First-principles data

Crystal  Space group  Case  Method  Remark  Result
CCCCC* fragmentation step giving CCC* + C2* on an Rh(111) slab  -  -  rev-vdW-DF2  not checked against measurements  reaction energy with each species adsorbed separately 0.18 eV
amorphous InGaZnO4 (cooled at 270 K/ps)  -  O atom (bonded to 3 In; 3.22 Å from the defect) at an O vacancy holding one H (charge +1; as H on metal; the missing O was bonded to 1 In and 3 Zn; nearest metals Zn at 1.9 Å, Zn at 2.3 Å, In at 2.6 Å, Zn at 2.9 Å and Ga at 3.2 Å)  HSE06 on r2SCAN geometries  such values missed their lab check; a learned potential made the glass; includes a lasting rearrangement of the glass  nuclear quadrupole coupling constant C_Q of ¹⁷O 5.79 MHz
the gas-phase reaction MgCl(NCO) → MgCl + NCO  -  -  ωB97M-V//PBE0-D3(BJ)  not checked against measurements  bond dissociation enthalpy (BDE) at 298 K 460.4 kJ mol⁻¹; reaction free energy at 298 K and 1 bar 415 kJ mol⁻¹; reaction free energy at 500 K and 1 bar 382 kJ mol⁻¹; reaction free energy at 700 K and 1 bar 349 kJ mol⁻¹
pristine Cu(111)  -  reaction [CH3S]* + Ru(tmm)(CO)3 → [CH3S]Ru(tmm)(CO)2* + CO (Ru(tmm)(CO)3 = tricarbonyl(trimethylenemethane)ruthenium) at a full inhibitor layer of methanethiol (bound by MeSH → CH3S* + ½ H2; 6.1 per nm²), less one molecule per cell,, slab cell with a surface area of 1.48 nm²  r2SCAN+rVV10  not checked against measurements; the separated products may be too high  ΔE_rxn (separated reactants → separated products) 0.69 eV
Mo atom inserted into amorphous Ta2N  -  largest interstitial voids as initial sites, relaxed, arithmetic mean over sites  r²SCAN  a learned potential made the glass  Bader charge of Mo at the saddle point of the lowest-barrier hop 0.12 e; volume of the Bader basin of Mo at the easiest hop's saddle 17.1 Å3; magnetic moment of Mo at the saddle point of the jump with the lowest migration barrier 0.0 μ_B; nearest-neighbor distance of Mo at the saddle point of the lowest-barrier hop 2.09 Å
the reaction CH3CC* → CH3C* + C* on Al-terminated γ-TiAl(110)  -  -  harmonic transition-state theory on r2SCAN+rVV10//rev-vdW-DF2  the same calculation in rev-vdW-DF2 missed its lab check on barriers; the slab's lower magnetic state isn't used  200 °C forward rate constant, log10(k/s⁻¹) -0.1; 300 °C forward rate constant, log10(k/s⁻¹) 2.2; 400 °C forward rate constant, log10(k/s⁻¹) 3.8; log10(k_rev/s⁻¹) at 300 °C, per site at unit coverages 1.2
periodically repeated stack of (100)-oriented TiO2 and HfO2 layers on a common anatase lattice  -  1 and 1 cation planes in turn, stress-free, space group P21/m, the ideal anatase cell's axes, single domain at 0 K and fixed strain  PBEsol  the same calculation in r2SCAN+rVV10 missed its lab check  min. principal dielectric constant (static) 12.6; middle principal value of the diagonalised static permittivity tensor 27.4; maximum principal static relative permittivity 52.0
In4AsP3  P-43m  interstitial B, an ordered alloy  r2SCAN+rVV10  -  nearest-neighbour B–P distance, charge state +3 1.94 Å; nearest-neighbour B–P distance, charge state +1 1.73 Å; nearest-neighbour B–P distance, charge state 0 1.78 Å
reaction MoOCl4(g) + CO(g) → Mo(s) + CO2(g) + 2 Cl2(g)  -  -  CCSD(T) with measured sublimation enthalpies  -  enthalpy of reaction at 298 K 2.68 eV
amorphous In-Ga-Zn oxide (In:Ga:Zn = 2:2:1)  -  Ga atom (bonded to 4 O at 1.82 to 1.91 Å) (the higher in coupling of 2 such), defect-free, quenched sample 6  r²SCAN  such values missed their lab check; a learned potential made the glass  C_Q(⁷¹Ga) 24.9 MHz; asymmetry η_Q of the quadrupole coupling tensor 0.65
N on O's site in amorphous In-Zn oxide (In:Zn = 1:3)  -  -  DD-PBE0  a learned potential made the glass; not checked against measurements, and a related check on crystals missed; a single hole may be bound too weakly  standard deviation among sites of the thermodynamic charge transition level (+1/0) 0.41 eV; standard deviation among sites of the thermodynamic charge transition level (0/-1) 0.29 eV; standard deviation across defect sites of the +1/0 thermodynamic transition level measured from the valence band edge 0.43 eV; standard deviation across defect sites of the 0/-1 thermodynamic transition level measured from the valence band edge 0.30 eV
the reaction Ru(cymene)(chd)(g) + 21 CH3OH(g) → Ru(s) + 21 HCHO(g) + 16 CH4(g)  -  chd: 1,3-cyclohexadiene, cymene: p-cymene  RPBE//rev-vdW-DF2  this method missed its lab check, putting depositions too far uphill  ΔE_elec of reaction 4.37 eV; ΔG at 200 °C with each gas at 1 bar -8.36 eV; ΔG at 300 °C with each gas at 1 bar -10.44 eV; ΔG at 400 °C with each gas at 1 bar -12.51 eV